Calculated properties

Au₄AgCa₂Sb₃ [No. 115] by MN15-L => calculated E_gap 0.00 eV
SnCo3Ge2 [P6/mmm] by LDA => density of states N(E) averaged over approximately EF ± 0.2 eV 0.380 states/eV per atom
CdNaCs₂F₆ [No. 225] by r2SCAN => bulk modulus B0 40 GPa
Rb₃CsCl₈ [No. 8], at the lattice parameters of CsRb₃Br₈ by PBEsol => lowest zone-center optical phonon frequency (negative if imaginary) 19.19 cm^-1, average high-frequency dielectric constant 2.801, mean long-wavelength refractive index 1.674
AuPdBa₂P₂ [No. 187], under an applied pressure of 6 GPa by LDA (remark: doubtful: the average over energy may be far from the value at the Fermi level itself, and can even change the other way) => density of states N(E) averaged over approximately EF ± 0.2 eV 0.244 states/eV per atom
SnAuLa [No. 194] by OFR2 => volume 26.1 Å3/atom
BaY2O2 [I4/mmm] by BLYP => elastic stiffness constant C33 53.58 GPa, elastic stiffness constant C44 9.26 GPa, ν (Hill average) 0.280
WRu2Cu [Fm-3m] by PET-OMat-S (machine-learned potential) => bulk modulus B0 250 GPa
PtPdEu₂Ge₆ [No. 38] by HSE06 => density of states N(E) averaged over approximately EF ± 0.2 eV 0.295 states/eV per atom, spin polarization near EF -2.21 %, largest atomic spin magnetic moment 6.957 μB
Cs2AuSb [Cmcm] by HSE06 => calculated E_gap 1.72 eV
tungsten digermanide [No. 139], under biaxial strain of -1% in the (001) plane by OFR2 => density of states N(E) averaged over approximately EF ± 0.2 eV 0.269 states/eV per atom, mean magnitude of the group velocity on the Fermi surface 4.649 10⁵ m/s, ΔE vs. the undeformed cell 5.053 meV/atom, average in-plane normal stress (+ tensile, − compressive) -4.313 GPa
Bi₂AgPt [No. 164] by HSEsol => volume 23.7 Å3/atom
Bi₂Y₂GdLa [No. 12] by PBEsol => crystal density 8.500 g/cm^3, ⟨dNN⟩ 3.140 Å, average distance from La to its 8 nearest neighbors 3.261 Å, average distance from Gd to its 8 nearest neighbors 3.245 Å
KCs₂AsF₆ [No. 225] by SevenNet-l3i5 (machine-learned potential) => volume 20.9 Å3/atom
Zn₂AgZr [No. 216] by HISS => density of states N(E) averaged over approximately EF ± 0.2 eV 0.294 states/eV per atom, mean magnitude of the group velocity on the Fermi surface 8.115 10⁵ m/s, GH 34.54 GPa, Young's modulus (Voigt–Reuss–Hill average) 93.94 GPa, elastic stiffness constant C11 134.6 GPa, elastic stiffness constant C12 100.1 GPa
Zr₂HfTi [No. 65] by HSE06 => density of states N(E) averaged over approximately EF ± 0.2 eV 1.123 states/eV per atom, mean magnitude of the group velocity on the Fermi surface 4.831 10⁵ m/s